Computed values

We ran r²SCAN+D3(BJ) on orthorhombic CuO$_2$SSi (Pmc2$_1$, #26) and found that its formation energy from the elements is -1.49 eV/atom. We ran PBEsol on tetragonal Ge$_2$Sb$_2$TiZr (P4mm, #99) and found that its formation energy from the elements is -0.59 eV/atom. We ran MS2 on cubic HNTi (F$\bar{4}$3m, #216) and found that its formation energy from the elements is -0.91 eV/atom. We ran r²SCAN on hexagonal N$_5$Nb$_3$V$_2$ (P$\bar{6}$m2, #187) and found that its formation energy from the elements is -1.28 eV/atom. We ran PBEsol on Sr4SbPBr2 (I-4m2) and found that its formation energy from the elements is -1.57 eV/atom. When trigonal AgF$_6$RbZr (P312, #149) is calculated with PBEsol, the formation energy from the elements is -2.93 eV/atom. We ran r²SCAN on CaRu2Al3 (P4/mmm) and found that its formation energy from the elements is -0.54 eV/atom. When monoclinic Hg$_2$MoO$_8$W (C2, #5) is calculated with r²SCAN+D3(BJ), the formation energy from the elements is -1.65 eV/atom. When HfWSi2C4 (P3m1) is calculated with PBEsol, the formation energy from the elements is 0.10 eV/atom. When rhombohedral AlSSi (R$\bar{3}$m, #166) is calculated with LDA, the formation energy from the elements is -0.65 eV/atom. When monoclinic CdLiO$_2$Rb (C2/m, #12) is calculated with PBEsol, the formation energy from the elements is -1.36 eV/atom. We ran OFR2 on rhombohedral AsLa$_2$Se (R$\bar{3}$m, #166) and found that its formation energy from the elements is -2.00 eV/atom. We ran HSE06 on monoclinic AlLu$_2$O$_6$Sc (C2/m, #12) and found that its formation energy from the elements is -3.48 eV/atom. When InAlWO6 (P-31c) is calculated with r²SCAN+D3(BJ)-ATM, the formation energy from the elements is -2.47 eV/atom. We ran WC on orthorhombic Cd$_2$CuTi$_6$ (Fmmm, #69) and found that its formation energy from the elements is -0.07 eV/atom. When BeZnS2 (I-42d) is calculated with r²SCAN-L, the formation energy from the elements is -1.06 eV/atom. When rock-salt InSe (Fm$\bar{3}$m, #225) is calculated with r²SCAN+D4, the formation energy from the elements is -0.56 eV/atom. Experimentally, InSe (phase not stated) has a formation enthalpy of -118 kJ/mol (298.15 K). We ran r²SCAN+rVV10 on Mn2Ru4Al3In3 (I4/mmm) and found that its formation energy from the elements is -0.26 eV/atom. When monoclinic HfS$_2$Se$_2$V (C2/m, #12) is calculated with HSE06 (remark: doubtful: it includes the strain energy of another functional's geometry), the formation energy from the elements is -1.25 eV/atom. When monoclinic Ca$_2$O$_7$P$_2$ (C2/m, #12) is calculated with r²SCAN, the formation energy from the elements is -2.98 eV/atom. Experiment gives Ca2O7P2 (β, P41) a formation enthalpy of -798 kcal/mol (298 K). When tetragonal As$_2$Ga$_4$NP (P$\bar{4}$m2, #115) is calculated with WC (remark: doubtful: it includes the strain energy of another functional's geometry), the formation energy from the elements is -0.19 eV/atom. We ran HSE06 on hexagonal Ga$_5$IrSc$_3$ (P$\bar{6}$2m, #189) and found that its formation energy from the elements is -0.85 eV/atom. When tetragonal Al$_3$CoNiRu (P4mm, #99) is calculated with r²SCAN+rVV10, the formation energy from the elements is -0.66 eV/atom. When rhombohedral O$_6$SeTe (R$\bar{3}$, #148) ((1,1) superlattice) is calculated with LDA (remark: doubtful: it includes the strain energy of another functional's geometry), the formation energy from the elements is -0.89 eV/atom.